r2SCAN run on VCo5Ga6 in Immm, +3% biaxial strain in the (010) plane, other dimensions held finished: magnetization M = 0.41 Bohr magnetons per atom
PBEsol run on CuAgBiF8 in Cm, -2.25% uniaxial strain along [100] finished: magnetization M = 0.09 Bohr magnetons per atom
PBEsol run on Sr2ScFe3O9 in P-3m1, on the lattice of Sr2LaFe3O9 finished: magnetization M = 0.64 Bohr magnetons per atom
PBEsol run on Cu2CoTiSe4 in I-42m finished: magnetization M = 0.37 Bohr magnetons per atom
TASK run on LaMnPdSb2 in P4/nmm finished: magnetization M = 0.81 Bohr magnetons per atom
MS-B86bl run on Fe2Te3 in R-3 finished: magnetization M = 0.44 Bohr magnetons per atom
PBEsol run on IrAg2Ni in I4/mmm finished: magnetization M = 0.24 Bohr magnetons per atom
rMS-RPBEl run on CrPd2 in P2_1/m finished: magnetization M = 0.00 Bohr magnetons per atom
HSE06 run on VNi2Te6 in C2/m finished: magnetization M = 0.21 Bohr magnetons per atom
rSCAN run on IrCoGa2 in P4/mmm finished: magnetization M = 0.15 Bohr magnetons per atom
HSE06 run on MoMn2Al5 in I4/mmm, -4.5% uniaxial strain along [100], other dimensions held finished: magnetization M = 0.84 Bohr magnetons per atom
LDA run on Mo2IrO6 in P-3m1, at 5 GPa (remark: not the ground state) finished: magnetization M = 0.40 Bohr magnetons per atom
HSE06 run on Ba2RuBiO6 in Fm-3m (remark: not the ground state) finished: magnetization M = 0.30 Bohr magnetons per atom
rSCAN run on FeNi9Zn2 in P4/mmm finished: magnetization M = 0.64 Bohr magnetons per atom
r2SCAN run on HfZr3Co4Ni4In4 in P-43m finished: magnetization M = 0.49 Bohr magnetons per atom
r2SCAN run on Mn4Bi3 in C2/m finished: magnetization M = 2.34 Bohr magnetons per atom
PBEsol run on Sn2Cr3S8 in C2/m finished: magnetization M = 0.62 Bohr magnetons per atom
N12 run on PtPd3Ni4 in Cm, spins ferromagnetic finished: magnetization M = 0.49 Bohr magnetons per atom
rMGGAC run on Fe6BGe2 in P-62m finished: magnetization M = 1.54 Bohr magnetons per atom
r2SCAN run on Ta2MoPd9 in P4/mmm, +2.4% biaxial strain in the (001) plane finished: magnetization M = 0.34 Bohr magnetons per atom
PBEsol run on TaMoCo5Pt in P4/mmm, on the lattice of TaMoCo5Ni finished: magnetization M = 0.12 Bohr magnetons per atom
rVV10 run on V2SnPt2Te10 in Cm finished: magnetization M = 0.21 Bohr magnetons per atom
r2SCAN run on Ni5Cu2 in Immm finished: magnetization M = 0.45 Bohr magnetons per atom
SCAN+rVV10 run on Pb2FeTaO6 in Pmm2 (remark: not the ground state) finished: magnetization M = 0.50 Bohr magnetons per atom